First-principles data

CrIr5 (space group P4/mmm) by r2SCAN+rVV10 => density of states N(E) averaged over approximately EF ± 0.4 eV 0.877 states/eV per atom